DFT results

Calculations on monoclinic GaC4N2H4Cl3 in C2/c with r2SCAN+rVV10 yield a one-dimensional rms displacement of Ga atoms at 0 K of 0.048 Å, a one-dimensional rms displacement of C atoms at 0 K of 0.070 Å, a one-dimensional rms displacement of N atoms at 0 K of 0.063 Å, a one-dimensional rms displacement of H atoms at 0 K of 0.141 Å and a one-dimensional rms displacement of Cl atoms at 0 K of 0.068 Å.
Calculations on orthorhombic CsBaPS4 in Pnma with r2SCAN+rVV10 yield a one-dimensional rms displacement of Cs atoms at 0 K of 0.051 Å, a one-dimensional rms displacement of Ba atoms at 0 K of 0.043 Å, a one-dimensional rms displacement of P atoms at 0 K of 0.049 Å and a one-dimensional rms displacement of S atoms at 0 K of 0.060 Å.
Calculations on Hg3BeTe4 in P-43m with r2SCAN+rVV10 yield a one-dimensional rms displacement of Hg atoms at 0 K of 0.047 Å, a one-dimensional rms displacement of Be atoms at 0 K of 0.076 Å and a one-dimensional rms displacement of Te atoms at 0 K of 0.041 Å.
Calculations on tetragonal CrBe12 in I4/mmm with DFT-r2SCAN yield a one-dimensional rms displacement of Cr atoms at 0 K of 0.039 Å and a one-dimensional rms displacement of Be atoms at 0 K of 0.063 Å.
With DFT-r2SCAN, we obtain for rhombohedral Ba3InRhO6 in R-3c a one-dimensional rms displacement of Ba atoms at 0 K of 0.035 Å, a one-dimensional rms displacement of In atoms at 0 K of 0.033 Å, a one-dimensional rms displacement of Rh atoms at 0 K of 0.030 Å and a one-dimensional rms displacement of O atoms at 0 K of 0.058 Å.
Calculations on cubic Ca6HfS8 in Fm-3m with DFT-r2SCAN yield a one-dimensional rms displacement of Ca atoms at 0 K of 0.051 Å, a one-dimensional rms displacement of Hf atoms at 0 K of 0.033 Å and a one-dimensional rms displacement of S atoms at 0 K of 0.051 Å.
Calculations on hexagonal ZrRhSn in P-62c with DFT-r2SCAN yield a one-dimensional rms displacement of Zr atoms at 0 K of 0.038 Å, a one-dimensional rms displacement of Rh atoms at 0 K of 0.036 Å and a one-dimensional rms displacement of Sn atoms at 0 K of 0.034 Å.
Calculations on orthorhombic NaEuGeO4 in Pnma with DFT-r2SCAN yield a one-dimensional rms displacement of Na atoms at 0 K of 0.064 Å, a one-dimensional rms displacement of Eu atoms at 0 K of 0.033 Å, a one-dimensional rms displacement of Ge atoms at 0 K of 0.037 Å and a one-dimensional rms displacement of O atoms at 0 K of 0.059 Å.